Simulation summary

compound	symmetry	system	functional	magnetic moment [μB/atom]
GdCdAsO	P4/nmm, #129	under biaxial strain of -1.6% in the (001) plane	r2SCANh	1.75